Calculated properties

Formula  System  Functional  Remark  Stable charge state q at E_F = E_V (In0.5Ga0.5As) [e]  Thermodynamically stable charge state at E_F = E_CBM in In0.5Ga0.5As [e]
substitutional As on the Ga site near the interface of Al2O3 on cation-terminated In0.5Ga0.5As(001)  0.6 Å into the In0.5Ga0.5As from interface 1, the upper cation-terminated (001) face of In0.5Ga0.5As against Al2O3, at a site bonded to 2 As + 2 O  r²SCAN  one site in one model; shallow levels aren't counted  2  0.00